First-principles data

DFT-HSE06 run on tetragonal CaCuGeH (P4/nmm) finished: density of states within about 0.2 eV of the Fermi level = 0.282 states/eV per atom